crystal	method	remark	result
amorphous Co67B12Fe11Y10	r²SCAN	a learned potential made the glass; this method failed its lab check	vibrational thermal conductivity at 300 K 0.76 W/(m K)
amorphous Si₀.₅₅B₀.₄₅O₀.₇₁N₀.₇₁	r²SCAN+rVV10	a learned potential made the glass; the cells have voids	harmonic heat capacity (100 K) 0.216 J/(g K); harmonic heat capacity (150 K) 0.372 J/(g K); harmonic heat capacity (200 K) 0.518 J/(g K); harmonic heat capacity (250 K) 0.648 J/(g K); harmonic heat capacity (300 K) 0.761 J/(g K); harmonic heat capacity (400 K) 0.940 J/(g K)
amorphous Ga₂O₃-ZnO-In₂O₃-SnO₂ (molar ratio 52.4:28.6:6.3:12.7)	r²SCAN+rVV10	a learned potential made the glass	density 5.59 g/cm³
amorphous Ge19Te44S37	r²SCAN+rVV10	a learned potential made the glass; the alloy has partly unmixed	density 4.26 g/cm³